Simulation summary

an extra La atom in amorphous SiO2 with one OH group to six Si, charge +1, mean over cells | DFT-r2SCAN (remark: the glass is a bond-switching model; a saddle is unconfirmed) | saddle-point strain energy of the amorphous network during migration 9.04 eV